Y2InP (space group R-3m, no. 166) was studied in HSE06, where its density of states N(E) averaged over approximately EF ± 0.2 eV equals 0.367 states/eV per atom and its Fermi-surface average of vF equals 6.508 10⁵ m/s.

Zr2PtSi2 (space group Immm) was studied in WC, where its density of states N(E) averaged over approximately EF ± 0.2 eV equals 0.560 states/eV per atom.

Within vdW-DF3-opt1, ε1-Cu3Ge (space group Pmmn, no. 59) (uniaxial ε_[001] = -1.5%, ε⊥ = 0) is found to have a density of states N(E) averaged over approximately EF ± 0.2 eV of 0.267 states/eV per atom, a strain energy per atom of 2.714 meV/atom and a tension-positive uniaxial stress of -3.071 GPa.

Ba2PtCuSb2 (space group P-6m2, no. 187) was studied in GGA-PBEsol, where its density of states N(E) averaged over approximately EF ± 0.2 eV equals 0.456 states/eV per atom, its G_VRH equals 27.72 GPa, its aggregate Young's modulus Y (VRH) equals 71.70 GPa, its elastic constant C11 equals 116.0 GPa, its elastic constant C12 equals 64.74 GPa and its elastic constant C13 equals 28.60 GPa.

cubic perovskite SrFeO3 was studied in rVV10, where its density of states N(E) averaged over approximately EF ± 0.2 eV equals 0.244 states/eV per atom, its spin polarization ratio near the Fermi energy equals -31.02 % and its largest local spin magnetic moment μ_spin equals 2.821 μ_B. As measured, SrFeO3 (Pm-3m) has an ordered moment of 2.7 μB (cubic perovskite, for Fe, 77 K, stoichiometric, helical order).

BaMn2SbAs (space group I4mm, no. 107) was studied in PBEsol+SOC (remark: not the ground state), where its density of states N(E) averaged over approximately EF ± 0.2 eV equals 0.694 states/eV per atom, its largest local spin magnetic moment μ_spin equals 2.135 μ_B and its max. abs. orbital moment on a single atom equals 0.033 μ_B.

ScSnTe (space group P4/nmm, no. 129) ((001) in-plane biaxial strain of -0.5%) was studied in LDA, where its density of states N(E) averaged over approximately EF ± 0.2 eV equals 0.481 states/eV per atom, its strain energy per atom equals 0.648 meV/atom and its average of the two in-plane principal stresses (tension taken as positive) equals -0.912 GPa.

Within BLYP, Nb2CSb (space group P63/mmc, no. 194) (using the Hf2CSb cell parameters) is found to have a density of states N(E) averaged over approximately EF ± 0.2 eV of 0.784 states/eV per atom.

Mg2TiRh4In (space group P4/mmm, no. 123) was studied in r²SCAN (remark: doubtful: the average over energy may be far from the value at the Fermi level itself, and can even change the other way), where its density of states N(E) averaged over approximately EF ± 0.2 eV equals 0.222 states/eV per atom.

ordered Ta0.5Nb0.5W2 (space group P-3m1, no. 164) was studied in GGA-PBEsol, where its density of states N(E) averaged over approximately EF ± 0.2 eV equals 0.426 states/eV per atom, its G_VRH equals 120.9 GPa, its aggregate Young's modulus Y (VRH) equals 317.0 GPa, its elastic constant C11 equals 435.2 GPa, its elastic constant C12 equals 195.7 GPa and its elastic constant C13 equals 208.6 GPa.

TiTa2Nb3 (space group P4/mmm, no. 123) (under uniaxial strain of +1.5% in the [110] direction) was studied in HSE06, where its density of states N(E) averaged over approximately EF ± 0.2 eV equals 1.401 states/eV per atom, its strain energy per atom equals 1.350 meV/atom and its tension-positive uniaxial stress equals 1.285 GPa.

Within PBEsol+SOC, Ir2PdGa (space group P4/mmm, no. 123) (using the Ir2NiGa cell parameters) is found to have a density of states N(E) averaged over approximately EF ± 0.2 eV of 0.653 states/eV per atom.

Within HSE06, Sn3InO (space group Pm-3m, no. 221) is found to have a density of states N(E) averaged over approximately EF ± 0.2 eV of 0.377 states/eV per atom.

Within LDA, CrFe2Pd2 (space group I4/mmm) (at 3 GPa) (remark: doubtful: the result may owe much to the strain of another method's geometry) is found to have a density of states N(E) averaged over approximately EF ± 0.2 eV of 1.174 states/eV per atom, a spin polarization ratio near the Fermi energy of -13.78 % and a largest local spin magnetic moment μ_spin of 2.296 μ_B.

Within LDA, Ti3Ir2NiInAl2 (space group Amm2, no. 38) is found to have a density of states N(E) averaged over approximately EF ± 0.2 eV of 0.383 states/eV per atom.

NiAlSb (space group F-43m, no. 216) was studied in HISS, where its density of states N(E) averaged over approximately EF ± 0.2 eV equals 0.199 states/eV per atom, its Fermi-surface average of vF equals 7.835 10⁵ m/s, its G_VRH equals 51.89 GPa, its aggregate Young's modulus Y (VRH) equals 136.6 GPa, its elastic constant C11 equals 180.8 GPa and its elastic constant C12 equals 95.85 GPa.

FeTaF6 (space group Fm-3m, no. 225) was studied in TM, where its density of states N(E) averaged over approximately EF ± 0.2 eV equals 0.607 states/eV per atom, its spin polarization ratio near the Fermi energy equals -100 % and its largest local spin magnetic moment μ_spin equals 3.472 μ_B.

Within r²SCAN-L, TaVMoRu (space group P4mm, no. 99) ((100) in-plane biaxial strain of +1.5%) is found to have a density of states N(E) averaged over approximately EF ± 0.2 eV of 0.450 states/eV per atom, a Fermi-surface average of vF of 3.481 10⁵ m/s, a strain energy per atom of 9.682 meV/atom and an average of the two in-plane principal stresses (tension taken as positive) of 6.844 GPa.

Within r²SCAN+rVV10, ZrPtGe2 (space group P4/nmm, no. 129) (using the ZrCoGe2 cell parameters) is found to have a density of states N(E) averaged over approximately EF ± 0.2 eV of 0.380 states/eV per atom.

Pd4CuGaAs (space group P4/mmm, no. 123) was studied in HSE06 (remark: doubtful), where its density of states N(E) averaged over approximately EF ± 0.2 eV equals 0.379 states/eV per atom.

CuPdZnGa (space group F-43m) was studied in r²SCAN+rVV10, where its density of states N(E) averaged over approximately EF ± 0.2 eV equals 0.263 states/eV per atom and its Fermi-surface average of vF equals 12.24 10⁵ m/s.

Within HSE06, ordered W0.75Mo0.25C (space group P-6m2, no. 187) is found to have a density of states N(E) averaged over approximately EF ± 0.2 eV of 0.114 states/eV per atom.

Mg2Rh6C (space group Fm-3m) was studied in SCAN, where its density of states N(E) averaged over approximately EF ± 0.2 eV equals 0.632 states/eV per atom.

IrRu2 (space group Immm, no. 71) was studied in r²SCAN-L, where its density of states N(E) averaged over approximately EF ± 0.2 eV equals 1.001 states/eV per atom and its Fermi-surface average of vF equals 5.530 10⁵ m/s.

Within WC, MoPdZn2 (space group P4/mmm, no. 123) (using the NbPdZn2 cell parameters) is found to have a density of states N(E) averaged over approximately EF ± 0.2 eV of 0.616 states/eV per atom and a Fermi-surface average of vF of 4.269 10⁵ m/s.

Within r²SCAN, Ta2NbWRu2 (space group Cmmm) (+3% uniaxial strain along [001], other dimensions held) is found to have a density of states N(E) averaged over approximately EF ± 0.2 eV of 0.640 states/eV per atom, a strain energy per atom of 16.36 meV/atom and a tension-positive uniaxial stress of 10.46 GPa.

Sc3ZnGa3Ge2 (space group P-62m, no. 189) was studied in r²SCAN, where its density of states N(E) averaged over approximately EF ± 0.2 eV equals 0.396 states/eV per atom.

Within vdW-DF-cx, PdNb2S4Se2 (space group C2/m, no. 12) (uniaxial ε_[010] = +1%, ε⊥ = 0) is found to have a density of states N(E) averaged over approximately EF ± 0.2 eV of 0.172 states/eV per atom.

Within r²SCAN+SOC, Ti4P5 (space group I4/m, no. 87) is found to have a density of states N(E) averaged over approximately EF ± 0.2 eV of 0.345 states/eV per atom.

Co4PtAl5 (space group P4/mmm) was studied in GGA-PBEsol, where its density of states N(E) averaged over approximately EF ± 0.2 eV equals 0.350 states/eV per atom.

Within HSE06, NbRh2Cu (space group P4/mmm, no. 123) (using the ZrRh2Cu cell parameters) is found to have a density of states N(E) averaged over approximately EF ± 0.2 eV of 0.211 states/eV per atom and a Fermi-surface average of vF of 5.837 10⁵ m/s.

Sn2Si3C3 (space group Pm, no. 6) ((100) plane strained biaxially by +1%, remaining dimensions unchanged) was studied in r²SCAN, where its density of states N(E) averaged over approximately EF ± 0.2 eV equals 0.175 states/eV per atom, its strain energy per atom equals 2.156 meV/atom and its average of the two in-plane principal stresses (tension taken as positive) equals 2.229 GPa.